r2SCAN-D4//PBE0-D3(BJ) gives the gas-phase reaction Si(CH2Ph)(OMe)3 → Si(OMe)3 + CH2Ph an enthalpy of bond dissociation at 298 K of 317.1 kJ/mol.